DFT results

| formula | functional | total energy change from the initial state [eV] |
|---|---|---|
| Si: the Si(001) surface with 2 Ge, 1 Sb and 1 Si added, structure c2051f | PBEsol | -0.11 |
| ZrO2: monoclinic ZrO2 with 2 Al and 1 Cl added, and 2 Zr removed, in charge state −1, structure b98b2e | r²SCAN | -1.85 |
| GaN: GaN with 4 H added, structure 74d8e1 | r²SCAN | -4.52 |
| In2O3: In2O3 with 3 O and 1 H added, in charge state −1, structure f15e6e | r²SCAN | -0.23 |
| Cu: the Cu(111) surface with 3 O and 3 H added, structure 0a08ba | PBEsol | -3.55 |
| HfO2: polar orthorhombic HfO2 with 1 F, 1 Si and 1 H added, and 1 Hf removed, in charge state +2, structure 0478b2 | r²SCAN | -0.90 |
| AlN: AlN with 2 Ge added, and 2 Al and 1 N removed, in charge state +1, structure 503d86 | PBEsol | 1.24 |
| SiC: 4H-SiC with 1 C, 1 N and 1 O added, and 2 Si removed, structure 1d9994 | PBEsol | -0.40 |